DFT results

Formula, Symmetry, Theory, Result, expt.
wurtzite zinc sulfide, "P6₃mc, hexagonal", r2SCAN+rVV10, ρ 4.18 g/cm^3; formation energy ΔE_cp relative to the most competing phases -568 meV per atom; cohesive energy of the solid 3.35 eV/atom, "density = 4.09 g/cm³ (wurtzite 2H, X-ray density); ZnS (zinc blende, F-43m): cohesive energy = 609 kJ/mol"
CuPtCl4, Pbam, r2SCAN+rVV10, ρ 4.88 g/cm^3; formation energy ΔE_cp relative to the most competing phases 64 meV per atom; cohesive energy of the solid 3.23 eV/atom, -
Co2Fe4TeSe5, P-6m2, DFT-r2SCAN, ρ 6.84 g/cm^3; formation energy ΔE_cp relative to the most competing phases 153 meV per atom; cohesive energy of the solid 3.79 eV/atom; density of states at the Fermi energy 0.48 per eV per atom, -
tetragonal InSnTe₂, "P4/mmm, tetragonal", r2SCAN+rVV10, ρ 6.61 g/cm^3; formation energy ΔE_cp relative to the most competing phases 38 meV per atom; cohesive energy of the solid 3.10 eV/atom; density of states at the Fermi energy 0.44 per eV per atom, -
tetragonal Dy₂Ni₂Pb, "P4/mbm, tetragonal", DFT-PBEsol, ρ 11.07 g/cm^3; density of states at the Fermi energy 0.66 per eV per atom, -
hexagonal ScZrSe₂, "P-6m2, hexagonal", DFT-PBEsol, ρ 6.22 g/cm^3; formation energy ΔE_cp relative to the most competing phases 51 meV per atom; density of states at the Fermi energy 0.50 per eV per atom, -
orthorhombic Y₃AlTe₄Se₂, "Cmc2₁, orthorhombic", r2SCAN+rVV10, ρ 5.32 g/cm^3; formation energy ΔE_cp relative to the most competing phases 33 meV per atom; cohesive energy of the solid 4.74 eV/atom, -
cubic RhSi₂, "Fm-3m, cubic", DFT-r2SCAN, ρ 5.88 g/cm^3; formation energy ΔE_cp relative to the most competing phases 81 meV per atom; cohesive energy of the solid 5.41 eV/atom; density of states at the Fermi energy 0.32 per eV per atom, -